m-HfO$_2$, interstitial Li next to La substituting for Hf, charge +2, spin 1, about C1 symmetry, nucleus: O with 1 Li at 2.03 Å, 2 Hf at 2.08 to 2.30 Å, 1 O at 2.22 Å and 1 La at 2.38 Å, with the most spin / DD-PBE0 on HSE06 geometries / isotropic hyperfine interaction with the oxygen-17 nucleus -32.4 MHz / uniaxial hyperfine constant b of the oxygen-17 nucleus (A∥ = a + 2b) -41.8 MHz / ¹⁷O quadrupole coupling constant -8.71 MHz / ∫(ρ↑ − ρ↓) dV over the atom's Voronoi cell 0.526 electrons
α-Al$_2$O$_3$, F substituting for O next to F substituting for O, charge -1, spin 1/2, about C1 symmetry, nucleus: O with 4 Al at 1.80 to 2.06 Å, 2.97 Å from the atom with the most spin / PBEsol on HSE06 geometries (remark: this charge is never the stable one) / isotropic hyperfine interaction with the oxygen-17 nucleus -84.6 MHz / uniaxial hyperfine constant b of the oxygen-17 nucleus (A∥ = a + 2b) -7.71 MHz / ∫(ρ↑ − ρ↓) dV over the atom's Voronoi cell 0.064 electrons